Simulation summary

r²SCAN run on Sn2ZnMgO6 (space group R3) finished: optical dielectric constant calculated with r2SCAN = 4.02